Simulation summary

monoclinic manganese oxide (Mn₅O₈) (C2/m)
functional: r2SCAN+U
remark: without scattering by spins
lattice thermal conductivity along the a axis at 300 K from the Boltzmann transport equation with r2SCAN+U: 10.90 W m⁻¹ K⁻¹
lattice contribution to the thermal conductivity along b at 300 K (Peierls–Boltzmann equation, r2SCAN with a Hubbard U correction): 15.14 W m⁻¹ K⁻¹
r²SCAN+U Boltzmann transport lattice thermal conductivity κ_lat along [001] at 300 K: 16.38 W m⁻¹ K⁻¹
largest eigenvalue of κ_lat (r2SCAN+U, phonon BTE, T = 300 K): 16.47 W m⁻¹ K⁻¹
average lattice thermal conductivity of the isotopically pure crystal at 300 K (BTE, r2SCAN+U): 13.75 W m⁻¹ K⁻¹

TiICl2 (P-1)
functional: r2SCAN+U+rVV10
remark: without scattering by spins
lattice thermal conductivity along the a axis at 300 K from the Boltzmann transport equation with r2SCAN+U: 2.38 W m⁻¹ K⁻¹
lattice contribution to the thermal conductivity along b at 300 K (Peierls–Boltzmann equation, r2SCAN with a Hubbard U correction): 2.97 W m⁻¹ K⁻¹
r²SCAN+U Boltzmann transport lattice thermal conductivity κ_lat along [001] at 300 K: 1.05 W m⁻¹ K⁻¹
average lattice thermal conductivity of the isotopically pure crystal at 300 K (BTE, r2SCAN+U): 2.03 W m⁻¹ K⁻¹
largest eigenvalue of κ_lat (r2SCAN+U, phonon BTE, T = 300 K): 3.08 W m⁻¹ K⁻¹

MgV5O12 (P1)
functional: r2SCAN+U
remark: without scattering by spins
lattice thermal conductivity along the a axis at 300 K from the Boltzmann transport equation with r2SCAN+U: 2.87 W m⁻¹ K⁻¹
lattice contribution to the thermal conductivity along b at 300 K (Peierls–Boltzmann equation, r2SCAN with a Hubbard U correction): 2.03 W m⁻¹ K⁻¹
r²SCAN+U Boltzmann transport lattice thermal conductivity κ_lat along [001] at 300 K: 2.11 W m⁻¹ K⁻¹
largest eigenvalue of κ_lat (r2SCAN+U, phonon BTE, T = 300 K): 2.91 W m⁻¹ K⁻¹
average lattice thermal conductivity of the isotopically pure crystal at 300 K (BTE, r2SCAN+U): 2.28 W m⁻¹ K⁻¹

rhombohedral manganese tungsten oxide (Mn₃WO₆) (R3̄)
functional: r2SCAN+U
remark: without scattering by spins
lattice thermal conductivity along the a axis at 300 K from the Boltzmann transport equation with r2SCAN+U: 2.14 W m⁻¹ K⁻¹
lattice contribution to the thermal conductivity along b at 300 K (Peierls–Boltzmann equation, r2SCAN with a Hubbard U correction): 2.14 W m⁻¹ K⁻¹
r²SCAN+U Boltzmann transport lattice thermal conductivity κ_lat along [001] at 300 K: 1.85 W m⁻¹ K⁻¹
largest eigenvalue of κ_lat (r2SCAN+U, phonon BTE, T = 300 K): 2.14 W m⁻¹ K⁻¹
average lattice thermal conductivity of the isotopically pure crystal at 300 K (BTE, r2SCAN+U): 2.04 W m⁻¹ K⁻¹

Ba2SrY2Cu2PtO10 (C2/m)
functional: r2SCAN+U
remark: without scattering by spins
lattice thermal conductivity along the a axis at 300 K from the Boltzmann transport equation with r2SCAN+U: 3.49 W m⁻¹ K⁻¹
lattice contribution to the thermal conductivity along b at 300 K (Peierls–Boltzmann equation, r2SCAN with a Hubbard U correction): 4.28 W m⁻¹ K⁻¹
r²SCAN+U Boltzmann transport lattice thermal conductivity κ_lat along [001] at 300 K: 3.96 W m⁻¹ K⁻¹
largest eigenvalue of κ_lat (r2SCAN+U, phonon BTE, T = 300 K): 4.28 W m⁻¹ K⁻¹
average lattice thermal conductivity of the isotopically pure crystal at 300 K (BTE, r2SCAN+U): 3.83 W m⁻¹ K⁻¹

SrV4O9 (P4/n)
functional: r2SCAN+U
remark: without scattering by spins
lattice thermal conductivity along the a axis at 300 K from the Boltzmann transport equation with r2SCAN+U: 8.76 W m⁻¹ K⁻¹
lattice contribution to the thermal conductivity along b at 300 K (Peierls–Boltzmann equation, r2SCAN with a Hubbard U correction): 8.76 W m⁻¹ K⁻¹
r²SCAN+U Boltzmann transport lattice thermal conductivity κ_lat along [001] at 300 K: 3.48 W m⁻¹ K⁻¹
largest eigenvalue of κ_lat (r2SCAN+U, phonon BTE, T = 300 K): 8.76 W m⁻¹ K⁻¹
average lattice thermal conductivity of the isotopically pure crystal at 300 K (BTE, r2SCAN+U): 7.05 W m⁻¹ K⁻¹